According to r2SCAN meta-GGA, Dy2CuB8O16 [P21/c] (remark: 4f levels left out) has an E_above_hull of 23 meV/atom, a density of 4.59 g/cc and a net magnetic moment excluding 4f moments of 1 μB per formula unit.